LDA run on Pd5Ag intermetallic, (010) slab, about 12 Å thick finished: density of states within about 0.2 eV of the Fermi level = 1.495 states/eV per atom
r2SCAN+D3(BJ) run on AgBSe2 (space group No. 2) finished: mean electron effective mass = 0.33 electron masses
LDA run on AgAl, (100) film, about 9 Å thick ({110} on the underlying cubic axes), with Sn for the outermost Al finished: work function = 4.27 eV
PBEsol run on InSbSe2 (10-10) surface (space group No. 166), 12.0 Å film finished: surface energy = 0.34 J/m²
HSE06 run on PtSe2Br2, ultrathin sheet finished: calculated widest gap near the Fermi level = 1.291 eV, calculated gap between filled and empty levels = 1.291 eV
PBEsol run on γ-InSe (space group R3m), Ir substituting for In (site 2 of 2), 1 in 14 (remark: doubtful: it includes the strain energy of another functional's geometry) finished: substitution energy = 3.17 eV
PBEsol run on corundum-type In2O3 (space group R-3c), Fe substituting for In, 1 in 16 finished: net spin moment of the cell = 5 μB, largest spin moment on one atom = 3.859 μB
LDA run on In2Se (indium selenide) (space group No. 164), (10-11) surface plane, 8.9 Å film finished: work function = 4.02 eV
PET-OMAD-S (machine-learned potential) run on RhPdGa intermetallic (space group No. 107) finished: lowest optical phonon at the zone centre (negative if imaginary) = 122.7 cm⁻¹
optPBE-vdW run on CrCoPt2 (space group I4/mmm), (100) surface, 3.7 Å film (remark: not the ground state) finished: density of states within about 0.2 eV of the Fermi level = 1.867 states/eV per atom, spin polarisation near the Fermi level = -4.48 %, largest spin moment on one atom = 3.135 μB
SCAN+rVV10 run on SnPb4S3Se2 (space group No. 44), neutral Sn_S center (site 3 of 3), 30-atom cell finished: calculated gap between filled and empty levels = 0.000 eV
PBEsol run on MoFePt14 intermetallic (space group No. 123), neutral Mo_Pt center (site 3 of 5), 32-atom cell finished: density of states within about 0.4 eV of the Fermi level = 1.002 states/eV per atom, spin polarisation near the Fermi level = -2.99 %, largest spin moment on one atom = 3.268 μB